First-principles data

[PBE] NiPtPd2Si4 [P-1], (2,2) superlattice: Ni–neighbour distance averaged over the 10 closest atoms = 2.593 Å
[PBE] ordered CoNiSi1.5Ge0.5 [Pm], (1,1) superlattice: Ni–neighbour distance averaged over the 10 closest atoms = 2.527 Å, Co–neighbour distance averaged over the 10 closest atoms = 2.503 Å
[PBEsol] Co2NiPdGeSi3 [Pm], (1,1) superlattice: Ni–neighbour distance averaged over the 10 closest atoms = 2.561 Å, Pd–neighbour distance averaged over the 10 closest atoms = 2.586 Å